Computed values

crystal, space group, case, lab value, functional, remark, result
SrNiZnAl2, "I4mm, #107", -, -, HSE06, -, min. optical phonon freq. at Γ (imag. as negative) 112.0 cm^-1
rhombohedral Al4C3, R-3m, "-3% biaxial strain in the (10-10) plane, other dimensions held", unstrained Al4C3 (R-3m): band gap 3.0 eV (approximate value), HSE06, -, calculated energy gap 1.94 eV
VWSi2C4, "P3m1, #156", in the NbWSi2C4 lattice, -, PBEsol+DMFT, -, largest local d moment surviving at long times in the paramagnet 0.094 μ_B; largest equal-time local magnetic moment of any d shell 1.688 μ_B; quasiparticle mass enhancement factor m*/mb 1.063
PtPdNi2Si2, P4mm, "+1.6% uniaxial strain along [001], other dimensions held", -, HSE06, -, "DOS within ~0.2 eV of EF 0.109 states/eV per atom; energy relative to the unstrained structure 3.630 meV atom⁻¹; σ (uniaxial, tension positive) 5.834 GPa"
KSr2O6I, "R-3, #148", -, -, LDA, -, mean atomic volume 14.9 Å³/atom
Ti6Ga2C, "P4/mmm, #123", uniaxial strain ε = -1% along [001], -, rMS-RPBEl, -, calculated energy gap 0.00 eV
WMo2S4Te2, "Cm, #8", -, -, PET-OMat-S+D3(BJ) (machine-learned potential), -, bulk modulus B0 60 GPa
Rb2MoCl4Br2, "I4/mmm, #139", in the Cs2MoCl4Br2 lattice, -, r²SCAN, -, average nearest-neighbor distance 2.725 angstrom; average distance from the Rb site to its 12 nearest neighbors 3.748 angstrom
ScRh2NiB, "P4/mmm, #123", under biaxial strain of -3% in the (110) plane, -, r²SCAN, -, mean atomic volume 12.5 Å³/atom
HfAlC2, "P4/mmm, #123", uniaxial strain ε = -1.2% along [001], -, r²SCAN, -, average lateral strain 0.273 %
CdZn5S4Te2, "P3m1, #156", in the MgZn5S4Te2 lattice, -, HSE12s, -, calculated energy gap 0.51 eV
α-VIr, -, -, -, HSE06, without LO-TO splitting, highest-frequency Γ mode without LO–TO splitting 393 cm^-1
ZrHfNbN3, "P3m1, #156", under biaxial strain of -2.25% in the (0001) plane, -, HSE03, without LO-TO splitting, highest-frequency Γ mode without LO–TO splitting 567 cm^-1
YSeH, "P63/mmc, #194", -, -, r²SCAN, -, formation energy from the elements -1.65 eV per atom
HfZrTi2S8, "P3m1, #156", uniaxial strain ε = -2% along [11-20], -, rVV10, -, calculated Eg (direct) 0.377 eV
Rb5AuO2Te, "P4/mmm, #123", in the Rb5AgO2Te lattice, -, PBEsol, -, calculated Eg (direct) 1.381 eV
BaSr2S3, "Immm, #71", -, -, HSE06, -, mean atomic volume 29.3 Å³/atom
K2Cd2F4BrCl, "I4mm, #107", -, -, r²SCAN, -, mean atomic volume 21.9 Å³/atom
V3IrPt2, C2/m, -, -, r²SCAN, -, formation energy from the elements -0.61 eV per atom
Ga3AlN4, "P-43m, #215", under biaxial strain of +1.6% in the (001) plane, -, r²SCAN, -, density 5.354 g/cm3; average nearest-neighbor distance 1.923 angstrom; minimum first-shell distance around N 1.901 angstrom; largest N–ligand distance in the first coordination shell 1.961 angstrom; strain component in the direction normal to (001) -1.819 %
Rh2CuAl3, "Cmmm, #65", -, -, r2SCAN+rVV10, -, calculated energy gap 0.00 eV
AgCu2AlO4, I-42m, -, -, HISS, -, net spin moment 0.25 μB/atom
B4PAsSb2, "I-42m, #121", under biaxial strain of +1.5% in the (001) plane, -, PBEsol, -, energy relative to the unstrained structure 5.404 meV atom⁻¹; avg. in-plane stress (+ = tension) 3.761 GPa
Pb2SnSeTe2, "Cm, #8", -, -, SG4, -, mean atomic volume 30.6 Å³/atom